Calculated properties

orthorhombic FeRuCo8Cu6 in Fmmm, No. 69 by r²SCAN (remark: doubtful: it includes the strain energy of another functional's geometry) => enthalpy of mixing ΔH_mix from the Pmmm end members RuCo4Cu3 and FeCo4Cu3 -1.506 meV per atom